First-principles data

Task: estimate the GGA-PBE result for Hf1 Si4 Ta3 in Pmm2 (remark: doubtful: it includes the strain energy of another functional's geometry).
Answer: E_f -0.29 eV/atom

Q: What does GGA-PBE give for In1 Sn1 in Pm-3m (remark: doubtful: it includes the strain energy of another functional's geometry)?
A: The E_f is 0.05 eV/atom.